monoclinic HfO2 (P21/c, No. 14), N dopant on an O site adjacent to a N dopant on an O site (N_O–N_O), minimum-energy configuration at every charge state
functional: r²SCAN
remark: not checked against measurements
(4+/3+) transition level above the valence band: 0.65 eV
pressure coefficient of the (+4/+3) charge transition level with respect to the valence band edge: -20 meV/GPa
shift per unit pressure of the (+4/+3) trap depth measured from the conduction band edge, EC − ET: 26 meV/GPa

rutile SnO2 (P42/mnm, No. 136), Sc dopant on a Sn site (Sc_Sn), total magnetic moment 2 μB for q = +1 and 1 μB for q = 0
functional: HISS
remark: this method missed its lab check
(1+/0) donor level above the valence band: 0.97 eV
(1+/0) donor level below the conduction band: 3.08 eV

4H-SiC, Ge dopant on a Si site adjacent to a Si vacancy (Ge_Si–V_Si), Si(k) and Si(k) sites, total magnetization 2 μ_B (q = -2) and 1 μ_B (q = -3)
functional: HISS
remark: the spin is unsure; the pair isn't bound at some charges; this method missed its lab check
(2-/3-) triple acceptor level above the valence band: 3.04 eV
(2-/3-) triple acceptor level below the conduction band: 0.64 eV

β-Si3N4, Ge dopant on a Si site adjacent to a Ge dopant on a Si site (Ge_Si–Ge_Si), net spin moment: 1 μB for charge -1, 0 μB for charge -2, metastable defect configuration for charge -2
functional: DD-r2SCAN
remark: one charge is never the lowest (negative U)
(1-/2-) double acceptor level above the valence band: 5.84 eV
(1-/2-) double acceptor level below the conduction band: 1.11 eV